Calculated properties

We ran PW91 on a thin film exposing the (0001) face of Al₃Ni₂ (~10 Å thick, outermost Al replaced by In) and found that its calculated E_gap is 0.0 eV.
When zincblende AlAs (F-43m, #216) is calculated with GW (G₀W₀@PBE), the calculated E_gap is 2.0 eV. When it is measured, the band gap is 2.16 eV (cubic, indirect).
We ran LDA on HfTi3N4 (Pm-3m) and found that its calculated E_gap is 0.0 eV.
When Al₂SbP (R3m, #160) is calculated with HSE, the calculated E_gap is 1.2 eV.